bare MgO(100), surface Mg atom (bonded to 5 O, and to O of the adsorbate; level with the adsorbate-free surface's top heavy atom; one of 3 alike) beside intact adsorbed W(CO)6, coverage 0.71 per nm² | r2SCAN ΔSCF on r2SCAN+rVV10 geometries (remark: its lab check passed, but had no case like this) | Mg 2p3/2 BE shift from the substrate signal 0.62 eV | Mg 2p3/2 initial-state shift vs. the substrate line 0.45 eV | final-state component of the Mg 2p3/2 CLS (referenced to the substrate line) 0.17 eV